In3GaSe3S (space group P3m1), Cd substituting for Ga, under -1.6% of biaxial strain in the (0001) plane (on the ordered crystal's own axes), 1 in 4 by PBE+D3(BJ) (remark: doubtful) -> ΔE_sub 0.86 eV
cotunnite-type barium chloride(010) surface, film thickness 7.0 Å by PBEsol -> valence band maximum below the vacuum level 7.06 eV
monoclinic ordered TiSi₀.₅Ge₀.₅ (space group P2/m, no. 10), Sb_Ge defect, (001) biaxial strain ε_∥ = +1.5% (ordered-cell indexing), 1 of 6 sublattice sites by PBEsol -> electronic density of states near the Fermi level (within about 0.4 eV) 0.663 states/eV per atom
tetragonal potassium strontium arsenide K₅Sr₂As₃ (space group I4/mmm, no. 139) by PET-OMat-S+D3(BJ) (machine-learned potential) -> Hill shear modulus 11.79 GPa, Young's modulus (Voigt–Reuss–Hill average) 29.47 GPa, C11 35.25 GPa, C12 15.68 GPa, C13 11.03 GPa, C33 31.38 GPa
monoclinic ordered CdS₀.₇₅Se₀.₂₅ (space group Cm, no. 8) by Stillinger-Weber (force field) -> cell volume per atom 25.5 Å³/atom
hexagonal Nb₃CN₂(112̄0) surface (space group P6̄m2, no. 187), film thickness 7.5 Å by r2SCAN+D3(BJ) -> electronic density of states near the Fermi level (within about 0.2 eV) 0.573 states/eV per atom
pyrochlore Y₂Mn₂O₇ by PBEsol0 -> theoretical largest eigenvalue gap in the neighborhood of the Fermi level 3.489 eV, theoretical energy gap between occupied and unoccupied states 3.489 eV, maximum local spin moment 2.677 μ_B
Sr2NF (space group R-3m) by PBE (remark: without LO-TO splitting) -> highest-frequency Γ mode without LO–TO splitting 415 cm^-1
monoclinic SnGe₂N₄ (space group P2₁/m, no. 11) by PET-OMat-S+D3(BJ) (machine-learned potential) -> bulk modulus K 154 GPa
Cs2Te (space group Pnma) by PBEsol -> cell volume per atom 50.4 Å³/atom
calcium zinc antimonide CaZn₂Sb₂, (101̄1)-oriented film, thickness ≈ 14 Å, Sn substituted for the outermost Zn by HSE06 -> valence band maximum below the vacuum level 3.98 eV
tetragonal ZnGeSb₂ (space group P4̄m2, no. 115), freestanding sheet, layer number N = 1 by vdW-DF-cx -> electronic density of states near the Fermi level (within about 0.2 eV) 0.284 states/eV per atom
fluorite-type cobalt disilicide (space group Fm3̄m, no. 225), Ge_Si defect, 1 of 16 replaced by revPBE (remark: doubtful: it includes the strain energy of another functional's geometry) -> ΔE_sub 0.73 eV
cubic ordered Na₀.₇₅Li₀.₂₅H (space group Pm3̄m, no. 221) by PBEsol+D3(BJ) -> conduction-band effective mass 0.64 m_0
monoclinic tungsten iridium oxide WIrO₄ (space group P2₁/c, no. 14) by PBE -> formation energy per atom -1.32 eV per atom
tetragonal Mn-Fe compound MnFe(110) surface (space group P4/mmm, no. 123), film thickness 6.9 Å by LDA (remark: doubtful) -> work function 4.39 eV